{"compound": "Sc6MgIn5", "space_group": "Immm", "method": "r²SCAN", "colour CIELAB (L*)": 79, "colour CIELAB (a*)": 1, "colour CIELAB (b*)": 3, "colour CIELAB (C*)": 4}
{"compound": "monoclinic Y4Te5Se", "space_group": "C2/m", "method": "r²SCAN+rVV10", "colour CIELAB (L*)": 68, "colour CIELAB (a*)": -2, "colour CIELAB (b*)": 2, "colour CIELAB (C*)": 3}
{"compound": "monoclinic La4SiSeS2", "space_group": "P2/m", "method": "r²SCAN+rVV10", "colour CIELAB (L*)": 58, "colour CIELAB (a*)": 4, "colour CIELAB (b*)": 2, "colour CIELAB (C*)": 5}
{"compound": "Th3Ni4Si4", "space_group": "Immm", "method": "r²SCAN", "colour CIELAB (L*)": 74, "colour CIELAB (a*)": -1, "colour CIELAB (b*)": 1, "colour CIELAB (C*)": 1}
{"compound": "Ca2Pt", "space_group": "Fm-3m", "method": "r²SCAN", "colour CIELAB (L*)": 88, "colour CIELAB (a*)": -11, "colour CIELAB (b*)": 9, "colour CIELAB (C*)": 14}
{"compound": "tetragonal Ti2Ni2Sn", "space_group": "P4_2/mnm", "method": "r²SCAN", "colour CIELAB (L*)": 80, "colour CIELAB (a*)": 2, "colour CIELAB (b*)": 2, "colour CIELAB (C*)": 3}
{"compound": "monoclinic Sr2MgSn2", "space_group": "C2/m", "method": "r²SCAN", "colour CIELAB (L*)": 77, "colour CIELAB (a*)": -3, "colour CIELAB (b*)": 0.00, "colour CIELAB (C*)": 3}
{"compound": "tetragonal Mg3NbPd4", "space_group": "P4/mmm", "method": "r²SCAN", "colour CIELAB (L*)": 82, "colour CIELAB (a*)": -4, "colour CIELAB (b*)": 6, "colour CIELAB (C*)": 7}